First-principles data

Formula; Symmetry; Theory; Bulk modulus [GPa]
B2 HfRu; -; DFT-r2SCAN; 209
K2C2; I41/acd; r2SCAN+rVV10; 22
CuNb₃O₈; #14; DFT-r2SCAN; 141
Mn₅Fe; #65; DFT-r2SCAN; 81
La2MoO6; I41/acd; DFT-r2SCAN; 104
Mg₂In₂Te₅; #164; r2SCAN+rVV10; 30
Fe₆Ga₂B; #123; DFT-r2SCAN; 149
BiSc₇Cr₈Te₈O₄₈; #2; r2SCAN+U; 174
Y₃HgTe₂; #164; r2SCAN+rVV10; 65
Sc₂Ni₂Sn; #127; r2SCAN+rVV10; 115
Ir₃Zn; #166; DFT-r2SCAN; 295
CaPdIn; #62; DFT-r2SCAN; 68